| Formula | Space group | Case | Method | Remark | Result |
|---|---|---|---|---|---|
| Mn<sub>3</sub>Ni<sub>2</sub> (001) | P4/mmm | 7.6 Å thin film | HSEsol | - | vacuum work function 3.86 eV |
| RbCuF3 | I4/mcm | - | HSE06 | - | calculated band gap 0.00 eV |
| Al2BP2As | I-4m2 | (100) surface, 3.6 Å film | PBEsol | - | surface energy γ 0.68 J m⁻² |
| SrAu<sub>3</sub>Ag<sub>2</sub> | P6/mmm | - | SOGGA | - | DOS near E<sub>F</sub> (about ±0.4 eV) 0.382 states/eV per atom |
| Cd<sub>2</sub>Hg<sub>2</sub>SSe<sub>3</sub> | Pm | S-site Te, 1-in-4 replacement | HSE06 | - | ΔE<sub>sub</sub> 0.30 eV |
| Cr<sub>2</sub>AuSe<sub>4</sub> | Fd-3m | - | PBEsol | - | unit cell dimension a 10.47 Å |
| SrSiAs2O8 | C2/m | - | r2SCAN | doubtful | harmonic average of the effective mass of holes over crystal directions 1.997 m₀ |
| WRu<sub>2</sub>Al | Fm-3m | - | PBEsol | - | single-crystal elastic constant C44 127.7 GPa; Poisson's ratio (Hill) 0.404 |
| FeCoPt | P-6m2 | (11-20) surface, 6.1 Å film | AM05 | - | vacuum work function 4.79 eV |
| YPdAuIn (110) | F-43m | 9.6 Å thin film | LDA (VWN) | - | DOS near E<sub>F</sub> (about ±0.2 eV) 0.611 states/eV per atom |
| Ta<sub>2</sub>Pd<sub>9</sub>Te | P4/mmm | - | PBEsol | - | DOS near E<sub>F</sub> (about ±0.4 eV) 0.492 states/eV per atom |
| hexagonal pentaniobium trisilicide | - | - | SG4 | - | DOS near E<sub>F</sub> (about ±0.4 eV) 0.714 states/eV per atom |